Calculated properties

α-quartz SiO2 in P3221, Au on Si's site, charge -3, atom: O with 1 Si at 1.60 Å and 1 Au at 2.04 Å, 2.0 Å from the defect / PBEsol ΔSCF on r2SCAN geometries (remark: such values missed their lab check) / ΔBE(O 1s) vs. defect-free bulk: -4.84 eV